{"compound": "Hf3ZrO8", "space_group": "P-42m", "system": "-3.6% biaxial strain in the (001) plane", "method": "DFT-PBEsol", "strain normal to the (001) plane [%]": 1.933}
{"compound": "YScV2Si4S4", "space_group": "I4mm", "system": "+2.4% isotropic strain within the (001) plane", "method": "DFT-r2SCAN", "strain normal to the (001) plane [%]": -1.444}
{"compound": "BaPd2PSb", "space_group": "P4mm", "system": "-1% isotropic strain within the (001) plane", "method": "DFT-PBE", "strain normal to the (001) plane [%]": 1.125}
{"compound": "KLaZr2O6", "space_group": "I-42m", "system": "-0.8% isotropic strain within the (001) plane", "method": "DFT-PBE", "strain normal to the (001) plane [%]": 0.555}